Calculated properties

According to GGA-PBEsol, the band of the C-H stretch of CH3 bonded to N (the 3rd highest in wavenumber of 3 such; one mode per cell) at the reacting site after the step O-H* + Hf(NMe2)4 → O-Hf(NMe2)3* + HNMe2 on AlN(10-10), with one OH on each top Al and one H on each top N (0.9 nm² cell) (remark: not checked against measurements; the product may have lower forms) has an out-of-plane IR intensity per cell of 1.4 km/mol.

At the r2SCAN+rVV10 level, a shorted FeCAP made of (001)-oriented Pca21 Hf0.5Zr0.5O2 and W(110) electrodes (8 cation planes thick, ordered alloy, bcc W strained to fit the film, abrupt single-domain model, polarization counted from cubic fluorite, with Mo in place of the metal of the electrode's first plane at its top interface, polarized toward the top interface) (remark: not checked against measurements) shows a P_⊥(mid-film)/P_⊥(bulk) of 100 %.

According to HSE06 on r2SCAN geometries, a Zn atom (bonded to 4 O; to 3 O without the defect; 2.58 Å from the defect) at interstitial H (charge +1; as a hydroxyl; nearest metals Ga at 2.4 Å, Zn at 2.6 Å, In at 2.7 Å, Ga at 3.2 Å and Zn at 3.3 Å) in low-density a-InGaZnO4 (ρ = 4.75 g/cm³) (remark: such values missed their lab check; a learned potential made the glass; includes a lasting rearrangement of the glass) has a ⁶⁷Zn C_Q of -40.2 MHz.

According to r2SCAN+rVV10, the reaction Se-Se + HCl → Se-Cl + H-Se of one molecule with one Se-Se bond in amorphous GeSe2 (at one 2.44 Å bond picked as typical, with the attacked Se bonded to 1 Ge and 1 Se, and the leaving Se to 1 Ge and 1 Se at an angle of 93° to the bond, in the product) (remark: a learned potential made the glass) has a separation between the attacked Se and the departing Se of 3.97 Å, a distance from the molecule-derived Cl to the attacked Se site of 2.27 Å, a r(Cl_mol···H_transferred) of 2.85 Å and a separation between the departing selenium and the hydrogen being transferred of 1.49 Å.

At the r2SCAN on HSE06 geometries level, F on O's site next to a vacancy of O in cubic Y2O3 (Ia-3) (charge 0, spin 1/2, about C1 symmetry, nucleus: Y with 6 O at 2.24 to 2.36 Å, 3.76 Å from the atom with the most spin) shows a ∫(ρ↑ − ρ↓) dV over the atom's Voronoi cell of 0.094 electrons.

According to ωB97X-D3(BJ), gaseous Pt(OH)F5 has a dipole moment of 4.29 D.

According to RPBE on rescaled r2SCAN geometries, F migration by the interstitial mechanism in WSi2 (I4/mmm) (remark: not checked against measurements) has a migration barrier for 3D diffusion without ZPE correction of 0.44 eV and an activation energy for three-dimensional migration including r2SCAN zero-point energy of 0.43 eV.

According to rev-vdW-DF2, the reaction Ir(acac)(CO)2* → Ir(acac)(CO)* + CO* on Ir(211) precovered with 7.7 CO per nm² (1.82 nm² cell, acac: acetylacetonate) has a TS Ir···C distance (bond cleavage) of 2.32 Å, a rigid-slab imaginary frequency at the first-order saddle point, given as a positive number of 136 cm^-1, a net Bader charge of the adsorbate at the transition state of -0.10 e and a zero-point energy correction to the forward activation energy of -0.01 eV.

At the r²SCAN level, an O atom (bonded to 1 In and 2 Ga; 3.96 Å from the defect) at an O vacancy holding two H (charge 0; as two H on metals; the missing O was bonded to 2 In and 1 Ga; nearest metals Ga at 1.7 Å, In at 2.2 Å, In at 2.2 Å, In at 3.6 Å and Ga at 3.7 Å) in amorphous In-Ga-O with In:Ga = 1:1 (remark: such values missed their lab check; a learned potential made the glass) shows an electric quadrupole coupling constant C_Q of the O-17 nucleus of 5.06 MHz and an electric-field-gradient (EFG) asymmetry η of 0.31.

According to r²SCAN, TaN (WC-type), defect-free bulk (pulled normal to (0001) at 0 K with the lateral lattice held and no shear, in its smallest cell, which allows no slip, tension positive) has a normal component of stress at 18% extension of 94.4 GPa, a normal component of stress at 21% extension of 101.9 GPa, a normal component of stress at 24% extension of 107.7 GPa, a normal component of stress at 27% extension of 111.9 GPa, a normal component of stress at 30% extension of 114.6 GPa and a normal component of stress at 33% extension of 115.2 GPa.

According to r2SCAN+rVV10, a shorted capacitor of tetragonal (P4mm) PbTiO3 (001) between Ir(001) electrodes (16 cation planes thick, ending in TiO2 below and PbO above, fcc Ir strained to fit the film, abrupt single-domain model, polarized toward the top interface, planes counted from the interface that the polarization points away from) (remark: not checked against measurements) has a local cation–anion polar displacement normal to the interface at cation plane 13 of 0.36 Å, a local cation–anion polar displacement normal to the interface at cation plane 14 of 0.51 Å, a local cation–anion polar displacement normal to the interface at cation plane 15 of 0.37 Å and a local cation–anion polar displacement normal to the interface at cation plane 16 of 0.54 Å.

At the r2SCAN with HSE06 band edges + a polaron self-interaction correction level, the point defect Na_Dy in cubic dysprosium oxide (on the 8a site with 6 O neighbours at a mean 2.28 Å) (remark: such peaks were too low in GaN) shows an emission maximum assuming radiative electron capture by a center of charge -1 of 2.88 eV.

At the PBE0-D3(BJ)/SMD//B3LYP-D4 level, acidic Sc–N hydrolysis (cluster: Sc(OH)2(H2O)-NHSc(OH)2(H2O), model for: ScN, etchant: aq. H3O⁺) (3 further explicit waters, etchant at 1 mol/L, hydrolysis) (remark: this method missed its lab check; the metal has fewer neighbors than in many solids, so may react far more easily than its film; the metal may hold too few waters; ωB97M-V's barriers on metals are below measured ones; forms with a further bridge, which can be much lower, were left out) shows a ΔG‡ at 25 °C (maximum rise in G from the reactants or any prior minimum) of 49.0 kJ mol⁻¹ and a log10(k_Eyring/s⁻¹) per bond at 25 °C with 1 mol/L etchant of 4.2.

At the r2SCAN-D4//ωB97X-D3(BJ) level, the reactant complex of the gas-phase abstraction Sc(Me-amd)Cp2 + OH → Sc(CH3NC(CH3)NCH2)Cp2 + H2O (doublet; Me-amd: N,N'-dimethylacetamidinate) (remark: not checked against measurements) shows a ΔH(298 K) relative to separated reactants of -142.8 kJ mol⁻¹.

According to r2SCAN+rVV10, the reaction BCl2* → BCl* + Cl* (decomposition of an adsorbed fragment; the group's Cl moves to a surface Ge atom that is three or more bonds from its site, and its B atom bonds to a surface Ge atom that is bonded to its site) at neighbouring atoms of two dimers in one row (Ge-BCl2 and Ge-Cl) on otherwise bare Ge(001)-(2×1) (2.56 nm² cell) (remark: other bonds change too) has a Cl-Ge internuclear distance across the new bond in the optimized product structure of 2.18 Å and a B-Ge internuclear distance across the new bond in the optimized product structure of 2.00 Å.

According to r2SCAN+rVV10, a surface Al atom (bonded to 4 O and F, and to O of the adsorbate; 1.8 Å below the adsorbate-free surface's top heavy atom) beside intact adsorbed H2O2 on amorphous Al2O3 with 7.2 F per nm² (coverage 0.90 per nm²) (remark: one small patch, and a learned potential made the glass; the surface is metastable, as it has a lower form; a bond of the surface opens) has a shortest Al–O bond length of 1.82 Å, a d_max(Al–O) of 2.08 Å, an Al–F bond length of 1.83 Å and a substrate–adsorbate bond distance d(Al–O) of 1.95 Å.

At the r²SCAN level, interstitial Cu atom at the Al-type core of a perfect 60-degree dislocation in cubic aluminum arsenide (F-43m) (Burgers vector 1/2⟨110⟩, line along ⟨110⟩, glide plane (111), core structure: glide set, with a 5/7 ring and a single period, one defect per 16.1 Å of line) (remark: this method missed its lab check in Si; includes the potential of a charged line, which depends on the cell) shows a segregation energy to the dislocation with E_F at VBM + 0.4 eV, sign chosen so that positive means attraction of 0.34 eV and a segregation energy to the dislocation with E_F at VBM + 1.21 eV, sign chosen so that positive means attraction of 1.35 eV.

According to HSE06 on r2SCAN geometries, a Zn atom (bonded to 4 O; 3.52 Å from the defect) at an O vacancy holding two H (charge +2; as one H on metal and a hydroxyl; the missing O was bonded to 1 Ga and 3 Zn; nearest metals Ga at 1.7 Å, Zn at 2.1 Å, Zn at 2.3 Å, Zn at 2.9 Å and Ga at 3.4 Å) in amorphous Ga-Zn-O with Ga:Zn = 1:2 (remark: such values missed their lab check; a learned potential made the glass) has a ⁶⁷Zn C_Q of -27.9 MHz.

At the GGA-PBEsol level, a nearest-neighbor Sn_Ni–V_Ni pair in fcc nickel (in the lowest form on its migration path) (remark: the same calculation in RPBE missed its lab check) shows a relaxation volume of 4.3 Å3.

At the HSE06 on r2SCAN geometries level, an O atom (bonded to 3 In and 1 Ga; 2.83 Å from the defect) at an O vacancy (charge +2; the missing O was bonded to 2 In, 1 Ga and 1 Zn; nearest metals Ga at 1.6 Å, Zn at 2.1 Å, In at 2.6 Å, In at 2.8 Å and Zn at 3.4 Å) in amorphous InGaZnO_x (In/Ga/Zn molar ratio 2/1/2) (remark: such values missed their lab check; a learned potential made the glass) shows an electric quadrupole coupling constant C_Q of the O-17 nucleus of -1.01 MHz.

According to HSE06 on r2SCAN geometries, an O atom (bonded to 3 In and 1 Ga; to 2 In and 1 Ga without the defect; 3.46 Å from the defect) at an O vacancy (charge +2; the missing O was bonded to 4 In; nearest metals In at 2.3 Å, In at 2.4 Å, In at 2.5 Å, In at 2.8 Å and In at 3.0 Å) in amorphous In-Ga oxide (In:Ga = 2:1) (remark: such values missed their lab check; a learned potential made the glass; the sign means little, as η is near 1) has an electric quadrupole coupling constant C_Q of the O-17 nucleus of 3.22 MHz.

According to r²SCAN, N on O's site next to a vacancy of Sc in cubic Sc2O3 (Ia-3) (charge +4, C1 symmetry, local vibrational mode: the 3rd highest of 5 found about its light atoms, mostly of atoms other than the defect's N) (remark: its lab check passed, but had no case like this) has a ν_harm of 1071 cm^-1 and a harmonic frequency ω with nitrogen-15 substituted for the defect's nitrogen-14 atom of 1069 cm^-1.

At the PBEsol on r2SCAN geometries level, Mg_Zr substitutional defect in amorphous Cu50Zr50 (mean over sites) (remark: the same calculation in r2SCAN missed its lab check; a learned potential made the glass; only 1 site gave a value; sites were chosen for an easy hop of the host's atom) shows a vacancy-assisted diffusion activation energy measured from the Zr self-diffusion value (difference of migration barriers, less the binding to the vacancy) of 0.18 eV.

At the PBEsol on r2SCAN geometries level, amorphous Ru50Ta50 with one added Sb atom (relaxed from the largest voids, mean over sites) (remark: the same calculation in r2SCAN missed its lab check; a learned potential made the glass; single hops understate the barrier to diffusion) shows a smallest single-jump activation barrier of 1.58 eV.